[r2SCAN+rVV10] NaCdO2H in Cmcm, No. 63 (remark: or more): effective hole mass m_h* along the direction of largest mass = 50 mₑ
[r2SCAN] BaS2C2N2 in C2/c, No. 15: ε_s = 6.7